DFT results

ωB97M-V//ωB97X-D3(BJ) run on gaseous Ga(SiCl3)Cl2, name: dichloro(trichlorosilyl)gallium finished: r.m.s. radius of the orbital that loses an electron on vertical ionisation = 2.5 angstrom
GGA-PBEsol run on ZrO2 in the antipolar Pbca structure with a cation-site Ti doping level of 12.5%, fully relaxed, single Zr28Ti4O64 SQS (remark: not checked against measurements) finished: total energy difference with respect to the polar Pca2_1 polymorph = -5.8 meV per formula unit